Calculated properties

InScZr2 (I4/mmm, no. 139) by PBEsol => shear modulus 44 GPa, Young's modulus 114 GPa
Pr5As4S (I4/m) by r2SCAN, with independent particles => film's extinction coefficient k at 365 nm 1.56, film's refractive index n at 365 nm 2.91
CuEr5S4 (I4/m, no. 87) by r2SCAN+rVV10 => shear modulus 59 GPa, Young's modulus 146 GPa
ZnC2O4N4H6 (zinc hydrazinecarboxylate) (Pc, no. 7) by r2SCAN+rVV10 => shear modulus 16 GPa, Young's modulus 41 GPa
BaGe2YZn2 (P-3m1, no. 164) by r²SCAN => formation energy -0.66 eV per atom
La4SbTe2 (I-42d, no. 122) by PBEsol => net magnetic moment 0.00 μB per atom
(1 0 -1) AsP4Y surface (P21/m, no. 11) by r²SCAN => surface energy 0.77 J/m²
NbAu (Cmme), (001) surface by r²SCAN => surface energy 1.08 J/m²
Ag3Al5 (R3m), spin-orbit: if heavy by isotropic Eliashberg theory in r2SCAN => superconducting temperature by isotropic Eliashberg theory 0.0 K
AlHf4N3 (P63/mmc) by r²SCAN => formation energy -1.57 eV per atom
(20-21) NiAs-type titanium monosulfide surface by PBEsol => surface energy 1.48 J/m²
Ba2GaGeN (P21/m) by r²SCAN => shear modulus 25 GPa, Young's modulus 64 GPa
In3Np (Pm-3m, no. 221) by r²SCAN => density 9.68 g/cm³, energy above competing phases -64 meV/atom
ScWC2 (I41/amd) by PBEsol => logarithmic mean energy of the phonons that couple 16.7 meV, London penetration depth without defects 56 nm, coherence length without defects 69 nm, spread of the superconducting gap over the Fermi surface 55 %, product of λ and the phonons' mean square energy 962 meV²
Cu2MgSe4Si (Pmn21, no. 31), temperature: 600, carriers: holes, doping: 19 by r²SCAN => longitudinal modulus, as AMSET was given it 99 GPa
(1 3 1) CoMn6Os surface (Cmmm, no. 65) by r²SCAN => work function 4.00 eV
Lu2ZrO5 (C2/m) by r²SCAN => volume 13.2 Å³ per atom
Al3Pd4Zn (R-3m, no. 166) by r²SCAN => shear modulus 52 GPa, Young's modulus 142 GPa
Mo3W (Fm-3m, no. 225) by r2SCAN, from the Fermi surface => mean plasma frequency 7.37 eV
InS3Sc (Cmc21, no. 36) by perturbation theory (r2SCAN) => electronic permittivity, as AMSET was given it 6.2
ScVO2(TeO3)2 (P21/c) by Boltzmann equation in r2SCAN => share of the lattice thermal conductivity that is tunnelling between modes at 300 K by the Boltzmann equation in r2SCAN 44.55 %, ratio of the best direction's lattice thermal conductivity to the worst's at 300 K by the Boltzmann equation in r2SCAN 1.60, lattice thermal conductivity in its worst direction at 300 K by the Boltzmann equation in r2SCAN 0.85 W/(m K), mean width of the phonons, as a share of their frequency, at 300 K by the Boltzmann equation in r2SCAN 4.34 %
Ba4LiPb12 (Im-3m, no. 229) by r2SCAN, with independent particles => film's extinction coefficient k at 365 nm 2.49, film's refractive index n at 365 nm 1.02
SrRu2O6 (P-31m) by r²SCAN => lowest optical vibration at Γ 127 cm⁻¹
Na7Tl (Fm-3m, no. 225) by r²SCAN => net magnetic moment 0.00 μB per atom
Co15La2Mn2 (R-3m, no. 166) by r²SCAN => volume 13.4 Å³ per atom
CuMgS3 (C2/c), gap: own, wavelength: 365, period: 100, width: 30, height: 150 by Meep, on r2SCAN => wire-grid extinction ratio at 365 nm 10.5 dB, wire-grid transmittance at 365 nm 76 %
chalcopyrite lithium aluminum telluride by TASK => computed excess of the least direct gap over the band gap in TASK 0.02 eV
Ba4P6Pd5Pt (Immm, no. 71) by r²SCAN => shear modulus 42 GPa, Young's modulus 109 GPa
CaCdSe2 (P4/nmm, no. 129) by r2SCAN+rVV10 => bulk modulus 61 GPa
Ba2Bi3 (Immm, no. 71) by HSE06, intrinsic part, bands filled at 300 K => spin Hall conductivity in HSE06 81 ħ/e S/cm, spin Hall conductivity in HSE06 with the spin along its own flow 244 ħ/e S/cm
Mg3MnSe4 (P-43m, no. 215) by r2SCAN+rVV10, with HSE06's ε∞ => largest coupling of a longitudinal thickness vibration 1.2 %, largest longitudinal piezoelectric voltage coefficient 83.3 mV m/N, largest harvesting figure e31,f²/ε 0.9 GPa, largest coupling of a shear thickness vibration 3.2 %
Ni6Pr12Zn (Im-3, no. 204) by r²SCAN => mean ε2 of the transitions between bands from 800 to 2500 nm 49.6, mean absorption of a small sphere in water from 700 to 1350 nm 4.6 μm² per μm³, mean absorption of a small sphere in water from 400 to 700 nm 16.3 μm² per μm³